Calculated properties

Calculations on the reaction InCl3(g) → InCl2* + Cl* (dissociative adsorption; InCl2 goes to the Si rest atom and Cl to the Si adatom) at an adatom and the nearest rest atom (bare Si and bare Si) on clean Si(111)-2×2 with adatoms (1.54 nm² cell) with r²SCAN+rVV10 yield a new In-Si bond length in the product of 2.55 angstrom and a new Cl-Si bond length in the product of 2.07 angstrom.